Simulation summary

Compound, Space group, Functional, Calculated bandgap [eV]
Ba₂IP, R-3m, GW (G0W0@r²SCAN), 2.36